First-principles data

Task: estimate the HSE result for orthorhombic La1 Zn4 [#63].
Answer: calculated bandgap 0.00 eV

Q: What does GGA-PBEsol give for Cs2MgSn [Cmcm]?
A: The calculated bandgap is 0.33 eV.

Q: What does PBEsol+DMFT give for rhombohedral Al3 Mn1 S8 Zn2 [#166]?
A: The calculated bandgap is 0.00 eV.

Task: estimate the MVS result for a (100)-oriented orthorhombic Ga1 Pd2 Y1 surface [#62] (10.9 Å thick layer).
Answer: calculated bandgap 0.00 eV

Q: What does HSE give for the (010) surface of VPd6Cu5 [Cmmm] (11.7 Å film)?
A: The calculated bandgap is 0.00 eV.

Q: What does LC-ωPBE+SOC give for monoclinic Al3 Ga3 In2 S4 Te4 [#8]?
A: The calculated bandgap is 4.41 eV.

Q: What does HISS give for monoclinic Cd1 Pb1 S4 Sn2 [#6]?
A: The calculated bandgap is 0.52 eV.

Task: estimate the r2SCAN+SOC result for a (100)-oriented orthorhombic Pd3 W1 surface [#59] (6.8 Å thick layer).
Answer: calculated bandgap 0.00 eV

Task: estimate the GGA-PBEsol result for tetragonal Ag1 Au1 Ti4 [#123].
Answer: calculated bandgap 0.00 eV

Task: estimate the r2SCAN-L result for a sheet of Ga8Te3Se5 [Cm] (1 layer).
Answer: calculated bandgap 1.80 eV

Q: What does r²SCAN give for monoclinic Co1 Ni3 Pt2 [#6]?
A: The calculated bandgap is 0.00 eV.

Task: estimate the HSEsol result for Li5AgV2S6Se2 [Cm].
Answer: calculated bandgap 2.37 eV

Task: estimate the SCAN result for tetragonal Au1 Cu1 In1 [#107].
Answer: calculated bandgap 0.00 eV

Q: What does GGA-PBEsol give for the (100) surface of Fe2PtNi [I-4m2] (5.5 Å film)?
A: The calculated bandgap is 0.00 eV.

Q: What does HISS give for a film, in (100) orientation, of Ag1 Ba1 Sb1 (approximately 7 Å thick, indexed in the ordered unit cell, with Cu on the outermost Ag sites)?
A: The calculated bandgap is 0.00 eV.

Q: What does r2SCAN+rVV10 give for cubic Cs1 Li1 O4 Se1 [#216]?
A: The calculated bandgap is 4.88 eV.

Q: What does HSE give for U2PN2 [I4/mmm]?
A: The calculated bandgap is 0.00 eV.

Task: estimate the GGA-PBEsol result for a (010)-oriented monoclinic Ga2 Hg1 Se2 surface [#12] (9.3 Å thick layer).
Answer: calculated bandgap 0.83 eV

Q: What does r2SCAN+SOC give for a (001)-oriented orthorhombic Ir5 Mg1 Sc6 surface [#71] (20.6 Å thick layer)?
A: The calculated bandgap is 0.00 eV.

Q: What does vdW-DF-cx give for orthorhombic Au2 Co1 La5 [#55]?
A: The calculated bandgap is 0.00 eV.

Task: estimate the r²SCAN result for tetragonal Ag1 As1 O4 Zn1 [#82].
Answer: calculated bandgap 1.49 eV

Task: estimate the HSE06@PBE result for a (11-20)-oriented trigonal Hg1 Te3 Zn2 surface [#156] (8.8 Å thick layer).
Answer: calculated bandgap 1.97 eV

Q: What does PBE0 give for triclinic Cd3 S1 Te4 Zn2 [#1]?
A: The calculated bandgap is 2.30 eV.

Q: What does HSE12 give for tetragonal Bi2 Fe1 [#140]?
A: The calculated bandgap is 0.00 eV.